Computed values

* (001)-oriented VNiGe surface in Pnma, #62, 3.5 Å thick: r2SCAN E_surf 1.90 J m⁻²
* Fr2Se3 in Cmc21, (110) surface, 19.5 Å film: PET-MAD-S 1.6 (machine-learned potential) E_surf 0.21 J m⁻²
* ZrRh5Al4 in P4/mmm, (101) surface, 8.7 Å film: SevenNet-0 (machine-learned potential) E_surf 2.21 J m⁻²
* (100)-oriented CaMgPt₂Al surface in I4̄m2, #119, 8.2 Å thick: r2SCAN E_surf 1.13 J m⁻²